Calculated properties

With PBEsol, we obtain for the band of the skeletal bend at CH bonded to two C, Ir and Pt (the higher in wavenumber of 2 such; one mode per cell) at the reacting site after the step Pt(MeCp)Me3 → C9H15Pt* + H* (Pt(MeCp)Me3 dissociates at a C-H bond of the ring's methyl) on Ir(111) with no preadsorbed species (supercell cross-section 1.0 nm²) (remark: not checked against measurements; the product may have lower forms) an absolute IR intensity A per cell (E-field perpendicular to the surface) of 1.3 km/mol. Calculations on substitutional Ge on an Ga site near the amorphous HfO<sub>2</sub>/amorphous InGa<sub>3</sub>Zn<sub>2</sub>O<sub>8</sub> interface (distance to interface 2 = 0.6 Å, in a-InGa<sub>3</sub>Zn<sub>2</sub>O<sub>8</sub>, O coordination number 4) with HSE06 (remark: one site in one model) yield a total spin magnetisation in charge state +1 of 0.00 μB, a shortest bond length of the Ge atom, to O, charge state +1 of 1.711 Å and an IAO partial charge on Ge (charge state +1) of 1.58 e. Calculations on the COOH* → CO* + OH* step on the Si-terminated ZrSi<sub>2</sub>(021) slab (bulk axes ordered c < a < b) with optB88-vdW//rev-vdW-DF2 (remark: the same calculation in rev-vdW-DF2 missed its lab check; the barrier may be too low, as DFT didn't follow the whole path) yield an energy barrier for the surface reaction from the adsorbed initial state of 0.67 eV. Calculations on an O atom (bonded to 2 In and 1 Ga; 2.80 Å from the defect) at an O vacancy holding one H (charge -1; as H on metal; the missing O was bonded to 2 In and 2 Ga; nearest metals Ga at 1.8 Å, In at 2.3 Å, In at 2.6 Å, Ga at 3.4 Å and Ga at 3.5 Å) in a-In-Ga-O (cation ratio In:Ga = 3:1) with r2SCAN (remark: not checked against measurements; a learned potential made the glass; the structure isn't a minimum in HSE06; it may ionize in a larger cell; metals trap two of the electrons, and in HSE06 such forms are almost never as stable as charge +1; includes a lasting rearrangement of the glass; without the cell's charged background, about 0.2 eV higher per unit of positive charge; with the core hole its sign may differ) yield an initial-state O 1s binding energy relative to the average for oxygen in the defect-free film of -0.22 eV and an O 1s binding energy shift in the initial-state approximation, relative to the same atom without the defect of -0.12 eV. With r2SCAN on HSE06 geometries, we obtain for a pair made of a Sc substitutional on Hf and the H interstitial in monoclinic HfO<sub>2</sub> (charge -1, spin 1/2, about C1 symmetry, nucleus: O with 1 H at 0.99 Å, 1 Sc at 2.12 Å and 2 Hf at 2.19 to 2.21 Å, 2.19 Å from the atom with the most spin) (remark: this charge is never the stable one) a ¹⁷O quadrupole coupling constant of -6.17 MHz and a site spin magnetisation (Voronoi-cell integration) of 0.053 electrons. With PBEsol, we obtain for the band of the torsion of OH bonded to Mo (mixed with the bend of OH bonded to two Al; antisymmetric Al-O stretch of OH bonded to two Al; one mode per cell) at the reacting site after the step O-MoF5* + H2O → O-MoF4(OH)* + HF (earlier: MoF6 binds at O-H and loses F as HF) on hydroxylated α-Al2O3(0001), with 15.3 bridging OH per nm² (1.4 nm² cell) (remark: such values missed their lab check in r2SCAN+rVV10; the product may have lower forms; less sure, as it couples to atoms that were held) a harmonic frequency ω of 541 cm⁻¹. With ωB97M-V/SMD//B3LYP-D4, we obtain for the aqueous-phase hydrolysis of the Si-O linkage by water in the Si(OSiH<sub>3</sub>)(OH)<sub>2</sub>-OSiH<sub>3</sub> cluster representing SiO<sub>2</sub> (6 additional explicit water molecules, pure water, associative mechanism) (remark: this method missed its lab check) an overall free-energy barrier ΔG‡ (25 °C, largest climb from the reactants or any earlier minimum) of 76.8 kJ/mol and a log10 of the Eyring rate constant per bond (s⁻¹) in pure water at 25 °C of -0.7. Calculations on gaseous GeBr3 (name: tribromogermyl radical) with binary-encounter-Bethe (BEB) theory on G0W0 levels//ωB97X-D3(BJ) (remark: not checked against measurements) yield a total ionisation cross section σ<sub>ion</sub> for 10 eV electrons of 0.0813 Å², a total ionisation cross section σ<sub>ion</sub> for 12 eV electrons of 0.848 Å², a total ionisation cross section σ<sub>ion</sub> for 15 eV electrons of 3.75 Å², a total ionisation cross section σ<sub>ion</sub> for 20 eV electrons of 8.02 Å², a total ionisation cross section σ<sub>ion</sub> for 30 eV electrons of 13.0 Å² and a total ionisation cross section σ<sub>ion</sub> for 50 eV electrons of 16.1 Å². With rev-vdW-DF2//r2SCAN+rVV10, we obtain for the etch step (*N)SiF3 + HCl(g) → *NH + SiClF3(g) (HCl breaking the last Si-N back bond; once the site has reacted with 2 HF) on β-Si<sub>3</sub>N<sub>4</sub>(0001) with 6.0 × 10¹⁴ OH/cm² and 6.0 × 10¹⁴ NH/cm² (supercell cross-section 1.50 nm²) (remark: r2SCAN+rVV10 missed its lab check on barriers; a higher saddle may lie on the way; a proton is already shared or passed in the adsorbed state; other bonds change too; the reference surface relaxed to a lower form; the surface is metastable, as it has a lower form) a reaction barrier measured from the adsorbed initial state of 1.39 eV. With r2SCAN+rVV10, we obtain for a surface Ge atom (bonded to 3 Ge, and to Mo of the adsorbate; 1.8 Å below the adsorbate-free surface's top heavy atom) beside the adsorbed product of the step MoO2Cl* → MoO2* + Cl* (earlier: MoO2Cl2 dissociates at its bond to Cl) on p(2×2) asymmetric-dimer reconstruction of clean Ge(100) (surface concentration Γ = 0.78 nm⁻²) (remark: the product may have lower forms) a shortest Ge–Ge bond of 2.43 Å, a max. Ge-Ge bond distance of 2.45 Å and a bond length between surface Ge and adsorbate Mo of 2.55 Å. Calculations on a free-standing Hf<sub>0.5</sub>Zr<sub>0.5</sub>O<sub>2</sub> slab (parent phase: polar orthorhombic Pca21, orientation: (111), cation layers: 6) (polar axis c, Hf and Zr in alternate planes, with 1 × (OH⁻ added on the positive face and H⁺ added on the negative face), doped with 1 Sr for Hf and 1 O vacancy per 45 Å² cell, dopants in the outermost cation layer at the polarization's positive face) with LDA on r2SCAN+rVV10 geometries (remark: not checked against measurements; includes a lasting rearrangement of the host) yield a solution energy relative to rock-salt SrO and monoclinic HfO<sub>2</sub> of -1.841 eV per Sr. Calculations on WCl<sub>5</sub>* + AlH<sub>3</sub>* → AlH<sub>3</sub>Cl* + WCl<sub>4</sub>* on W(110) with rev-vdW-DF2 (remark: this method missed its lab check; close to its periodic image, so may depend on the cell's size; only an estimate, as no saddle converged) yield an activation energy E<sub>a</sub> (reference: reactants adsorbed separately) of 0.10 eV. Calculations on a 5-monolayer MoSe<sub>2</sub> film with AbA CaC AbA CaC AbA stacking order (stacking written from the bottom layer up, anion sites capitalized) with optB86b-vdW (remark: not checked against measurements; sensitive to the choice of valence shells) yield an E<sub>b</sub> per interface of 24.97 meV/Å^2. With rev-vdW-DF2 on r2SCAN+rVV10 geometries, we obtain for the reaction Si-H + HCl → Si-Cl + H2 of one molecule with one Si-H bond in amorphous H<sub>12</sub>Si<sub>108</sub> (a-Si:H, 10 at.% H) (cleaving one typical 1.5 Å bond, attacked Si center with r_Si–H = 1.50 Å and r_Si–Si = 2.38/2.39/2.41 Å, leaving H coordinated by 1 Si) (remark: the same calculation in r2SCAN+rVV10 missed its lab check on reaction energies; a learned potential made the glass; some cells of the glass have a lower form) a net reaction energy (zero at infinitely separated molecule and glass, byproduct evolved as free gas, exothermic negative) of -0.34 eV. With r2SCAN, we obtain for an O atom (bonded to 4 Zn; 3.73 Å from the defect) at an O vacancy holding one H (charge +1; as H on metal; the missing O was bonded to 4 Zn; nearest metals Zn at 1.8 Å, Zn at 1.9 Å, Zn at 2.6 Å, Zn at 2.7 Å and Zn at 3.1 Å) in a-Ga-Zn-O (cation ratio Ga:Zn = 1:5) (remark: not checked against measurements; a learned potential made the glass; without the cell's charged background, about 0.2 eV higher per unit of positive charge; with the core hole its sign may differ) an initial-state O 1s binding energy relative to the average for oxygen in the defect-free film of -0.77 eV and an O 1s binding energy shift in the initial-state approximation, relative to the same atom without the defect of -0.21 eV. With r2SCAN, we obtain for a pair made of a B substitutional on Si and the Na interstitial in α-quartz SiO<sub>2</sub> (charge-state-specific ground-state geometry) (remark: the supercell may bias an open shell's anisotropy; not checked against measurements) a linear strain dependence of the formation energy under in-plane biaxial tension on (001), defect charge +1, Fermi level pinned at the valence band edge of -64 meV/%, a minimum ∂E<sub>form</sub>/∂ε over orientations, uniaxial tension along [100] with lateral relaxation, charge state +1, Fermi level at E<sub>v</sub> of -86 meV/% and an upper limit over orientations of the formation energy vs. tensile strain slope, uniaxial stress along [100], charge +1, Fermi energy at the valence band edge of 35 meV/%. Calculations on Cr_Al at the (110) APB in cubic Al1 Ir1 (No. 221) (displacement vector 1/2[1-11], after lateral displacement from the ideal structure) with PBEsol on r2SCAN geometries (remark: not checked against measurements) yield a segregation energy at the site closest to the fault plane (negative = bound) of 0.090 eV and a segregation energy at the lowest-energy site near the fault (negative = bound) of -0.120 eV. Calculations on Ag on Al's site in GaAl7N8 (Cm) (an ordered alloy, on the 2a site with 4 N neighbours at a mean 1.90 Å) with DD-RSH-CAM yield an Ag–N nearest-neighbour bond length for charge -2 of 2.25 Å and a displacement of Ag from the lattice site in charge state -2 of 0.11 Å. Calculations on an O atom (neighbours Zn at 1.90 Å (which has 3 O), Zn at 1.94 Å (4 O), Zn at 1.98 Å (4 O), Zn at 2.03 Å (4 O); 3.02 Å from the defect) at an O vacancy (charge 0; the missing O was bonded to 1 In and 3 Zn; nearest metals In at 2.1 Å, Zn at 2.2 Å, Zn at 2.5 Å, Zn at 2.7 Å and Zn at 3.1 Å) in amorphous In-Zn oxide (In:Zn = 1:5) with HSE06 ΔSCF on r2SCAN geometries (remark: not checked against measurements; a learned potential made the glass; it may ionize in a larger cell) yield a XPS chemical shift ΔE<sub>b</sub> of the O 1s level relative to its mean in the defect-free film of 0.43 eV. Calculations on an O vacancy with added 2 H near the interface of amorphous HfO2 on amorphous SiO2 (2.7 Å into the amorphous HfO2 from interface 1) with HISS (remark: one site in one model; includes a wider rearrangement of the stack; a lower structure may be missing; not checked against measurements) yield a total binding energy with respect to 2 isolated H atoms (positive = stable), with the charge state held at +2 of 4.91 eV and an E<sub>b</sub> relative to 2 free H atoms (positive if bound), E<sub>F</sub> at midgap of a-HfO<sub>2</sub> of 4.91 eV. With r2SCAN+rVV10//rev-vdW-DF2, we obtain for NO on Ru(0001) with 1.3 DMBD nm⁻² preadsorbed (1.59 nm² cell, dmbd: 2,3-dimethylbutadiene) (remark: the same calculation in rev-vdW-DF2 missed its lab check on clean surfaces; the clean surface's cell may differ in width) an adsorption energy difference from the bare surface (positive if weaker) of -0.13 eV. Calculations on the elementary step (CH3)2NNH2(ad) → CH3N(CH2)NH2(ad) + H(ad) on acac-modified Rh(111) (ligand density 1.9 nm⁻²) (1.57 nm² cell, acac: acetylacetonate) with r2SCAN+rVV10//rev-vdW-DF2 (remark: the same calculation in rev-vdW-DF2 missed its lab check on clean surfaces' barriers; the barrier may be too high, as the path starts above the reactants' lowest state; the slab's lower magnetic state isn't used; the clean surface's cell may differ in width) yield a transition-state destabilization relative to the clean surface, both energies referenced to the gas (positive = less stable) of 0.13 eV. With r2SCAN+rVV10, we obtain for wurtzite GaN with 4.17% Ca and 4.17% Ge on the cation sublattice (zero stress, single Ga<sub>44</sub>Ca<sub>2</sub>Ge<sub>2</sub>N<sub>48</sub> SQS, homogeneous polarization switching via the nonpolar h-BN-like phase) (remark: this method missed its lab check; real films switch at far lower fields) a forward intrinsic coercive field (maximum-slope estimate from the switching path) of 41.4 MV/cm and an intrinsic coercive field for backward switching, from the steepest slope of the energy path of 41.4 MV/cm. With HISS, we obtain for oxygen interstitial near the interface between orthorhombic Hf<sub>0.5</sub>Zr<sub>0.5</sub>O<sub>2</sub>(100) and amorphous Al<sub>2</sub>O<sub>3</sub> (0.6 Å into the orthorhombic Hf0.5Zr0.5O2 from interface 1, bonded to 1 Al + 1 Hf + 1 O + 1 Zr at charge +2, bonded to 1 Al + 1 Hf + 1 Zr at charge -2) (remark: one site in one model; a metastable level in HSE06; the same calculation in HSE06 missed its lab check) a defect charge transition energy (+1/0) above the valence band edge of orthorhombic Hf<sub>0.5</sub>Zr<sub>0.5</sub>O<sub>2</sub> of 1.35 eV. Calculations on the etch step HBr(g) → Br (on 1 Zr) + H (on 1 O) (HBr splitting its H-Br bond, starting over Zr and O) on hydroxylated m-ZrO<sub>2</sub>(-111), 2.3 terminal OH, 2.3 bridging OH and 2.3 H<sub>2</sub>O nm⁻² (supercell cross-section 1.33 nm²) with RPBE//r2SCAN+rVV10 (remark: not checked against measurements) yield a reaction barrier measured from the adsorbed initial state of 0.11 eV, a transition-state energy relative to the separated reactants of 0.25 eV, a reverse activation energy of 1.01 eV and an effective barrier (largest energy rise from an earlier to a later state along the pathway) of 0.25 eV. With LAK on r2SCAN geometries, we obtain for an O atom (bonded to 1 In and 3 Zn; 3.47 Å from the defect) at interstitial H (charge +1; as a hydroxyl; nearest metals Zn at 2.3 Å, Zn at 2.5 Å, In at 2.7 Å, In at 2.7 Å and In at 2.7 Å) in a-In-Zn-O (cation ratio In:Zn = 1:2) (remark: such values missed their lab check; a learned potential made the glass; the sign means little, as η is near 1) an electric quadrupole coupling constant C_Q of the O-17 nucleus of 2.39 MHz. Calculations on the etch step CH3F(g) → CH3 (on 1 O) + F (on 3 La), with the surface's La-O formed (CH3F breaking its C-F bond) on unpassivated hexagonal La<sub>2</sub>O<sub>3</sub>(0001) (supercell cross-section 1.20 nm²) with HSE06-D3(BJ)//r2SCAN+rVV10 (remark: not checked against measurements) yield a reaction barrier measured from the adsorbed initial state of 2.27 eV, a transition-state energy relative to the separated reactants of 1.87 eV and a reverse activation energy of 3.45 eV. Calculations on an ordered monolayer of the phosphonic acid C6H6F9O3P (R-PO(OH)2 → RPO3H* + H*, R = 1H,1H,2H,2H-perfluorohexyl, H* on a surface anion) on unfunctionalized GaN(10-10) (2.03 molecules per square nanometre, with 1 in the computational cell) with r2SCAN+rVV10 on rev-vdW-DF2 geometries (remark: not checked against measurements; protons moved, so the layer isn't quite the equation's product) yield an average reaction energy per adsorbate (uncoated surface and gas as reference, negative = favourable) of -6.10 eV. With r2SCAN, we obtain for a Li substitutional on Ta in tetragonal N5 Ta4 (No. 87) (rich limits from the elemental reference phases or the onset of spontaneous vacancy formation, neglecting secondary compound phases) (remark: not checked against measurements) a Li impurity formation energy in the Ta-rich limit, referenced to bulk Li of -0.07 eV and a Li impurity formation energy in the N-rich limit, referenced to bulk Li of -2.02 eV. With HSE06 on r2SCAN+rVV10 geometries, we obtain for yttrium and tungsten co-doped ZrO<sub>2</sub>, antipolar orthorhombic phase (Pbca), at 6.25% and 3.12% of cation sites, respectively (stress-free, Zr<sub>29</sub>Y<sub>2</sub>WO<sub>64</sub> SQS supercell, one configuration) (remark: not checked against measurements) an energy relative to the polar orthorhombic Pca2_1 phase of -7.4 meV per formula unit. Calculations on an O atom (bonded to 1 Ga and 3 Zn; 3.38 Å from the defect) at an O vacancy (charge 0; the missing O was bonded to 1 Ga and 3 Zn; nearest metals Ga at 1.6 Å, Zn at 1.7 Å, Zn at 1.8 Å, Zn at 2.7 Å and Zn at 3.0 Å) in amorphous In-Ga-Zn oxide (In:Ga:Zn = 1:3:6) with HSE06 on r2SCAN geometries (remark: such values missed their lab check; a learned potential made the glass) yield an electric quadrupole coupling constant C_Q of the O-17 nucleus of -2.85 MHz. With r2SCAN+rVV10, we obtain for HfO<sub>2</sub>:Y (12.5 cat%) in the monoclinic P21/c phase with compensating V_O on 3.12% of sites (in-plane lattice fixed to the polar phase's (001) plane at -2% biaxial strain, most stable orientation of this phase, one Hf<sub>28</sub>Y<sub>4</sub>O<sub>62</sub> special quasirandom structure) an effective number of nearest neighbors of Y of 6.6, an average bond length of Y of 2.257 Å, an effective number of nearest neighbors of Hf of 6.4, an average bond length of Hf of 2.101 Å, an effective number of nearest neighbors of O of 3.3 and an average bond length of O of 2.113 Å.